We ran r2SCAN+rVV10 on K4Te3 (P4/mmm, #123) and found that its volume is 41 Å³ per atom.
When Fe2SiSe4 (P-42m, #111) is calculated with DFT-r2SCAN, the volume is 23 Å³ per atom.